Simulation summary

## triclinic Sr₆Bi₂O₁₁ (P1, #1)
r2SCAN meta-GGA results
K/μ: 2.08
longitudinal speed of sound: 4.90 km s⁻¹
transverse acoustic velocity: 2.65 km s⁻¹
average sound velocity: 2.96 km s⁻¹
Debye temperature T_D: 347 K
minimum phonon thermal conductivity: 0.88 W/(m·K)

## SnBiP (C2/m)
r²SCAN+rVV10 results
(ρλ)_max (worst transport axis): 23.5 ×10⁻¹⁶ Ω m²

## trigonal LaMgNi₂Zn₂ (P3̄m1, #164)
r2SCAN meta-GGA results
shortest Ni–Zn distance: 2.45 Å
shortest Mg–Zn distance: 2.75 Å
shortest La–Ni distance: 3.22 Å

## ZnIn2Te4 (P-42m)
r²SCAN+rVV10 shifted to the HSE06 gap results
refractive index at 589 nm (E ⊥ c): 3.39
refractive index for 589 nm light polarised parallel to the c-axis: 3.58

## orthorhombic C₂H₈Br₂Si₂ (Pbca, #61)
r²SCAN+rVV10 results
avg. Bader charge (Si): 2.77 e
avg. Bader charge (C): -0.76 e
avg. Bader charge (H): -0.32 e
avg. Bader charge (Br): -0.72 e

## Hf6IrTe2 (P-62m)
r2SCAN meta-GGA results
CIE 1976 lightness: 78
CIE a*: 1
colour coordinate b*: 1
metric chroma C*_ab: 1

## HfRuAl (Cmcm)
r2SCAN meta-GGA results
shortest Ru–Al distance: 2.58 Å
shortest Hf–Ru distance: 2.73 Å

## tetragonal MgCuGe (P4/nmm, #129)
r2SCAN meta-GGA results
interband imaginary permittivity ε″ at 0.5 eV: 41
interband imaginary permittivity ε″ at 0.75 eV: 21
interband imaginary permittivity ε″ at 1 eV: 15
interband imaginary permittivity ε″ at 1.25 eV: 17
interband imaginary permittivity ε″ at 1.5 eV: 13
interband imaginary permittivity ε″ at 2 eV: 6.0

## rhombohedral Sc₂NiZn₁₆ (R3m, #160)
r2SCAN meta-GGA results
avg. Bader charge (Sc): 1.54 e
avg. Bader charge (Ni): -0.40 e
avg. Bader charge (Zn): -0.17 e

## Ca4AuIn3 (P4/mmm)
r2SCAN meta-GGA results
atomic volume: 27.0 A^3/atom

## Mn7PtN2 (P4/mmm)
r2SCAN meta-GGA results
atomic volume: 12.6 A^3/atom

## tetragonal NH₄RbBr₂ (I4₁/amd, #141)
r²SCAN shifted to the HSE06 gap results
refractive index at 589 nm (E ⊥ c): 1.63
refractive index for 589 nm light polarised parallel to the c-axis: 1.61